## phenacite-type Ge3N4, at p = 5 GPa
r²SCAN results
a: 7.976 Å
lattice parameter c: 3.058 Å
ρ: 5.399 g/cc
average nearest-neighbor distance: 1.820 Å
shortest N–neighbor distance in the first coordination shell: 1.818 Å
longest center-to-vertex distance in the N coordination polyhedron: 1.831 Å
measured: Ge3N4 (hexagonal) at ambient pressure: density 5.25 g/cm³ (powder, 298 K); Ge3N4 (β, P63/m) at ambient pressure: a = 8.038, c = 3.074 Å